GGA-PBE gives ZrAlC2 (P4/mmm) a density ρ of 5.011 g/cm³, an average nearest-neighbor distance ⟨dNN⟩ of 2.234 Å, a lattice constant a of 3.248 Å, a lattice parameter c of 4.468 Å and an average distance from the Al site to its 6 nearest neighbors of 2.276 Å.